| Compound | Symmetry | Theory | Remark | Result |
|---|---|---|---|---|
| SrYZn2Ga2 | P-3m1 | PET-OMat-S (machine-learned potential) | - | elastic constant C44 23.30 GPa; Poisson's ratio (Hill average) 0.206; longitudinal speed of sound in a polycrystal 4.048 km/s; transverse speed of sound in a polycrystal 2.462 km/s; elastic Debye temperature 285.4 K |
| monoclinic Pb$_2$SiGe$_2$ | Cm | DFT (PBEsol) | without LO-TO splitting | highest zone-center phonon frequency 350 cm⁻¹ |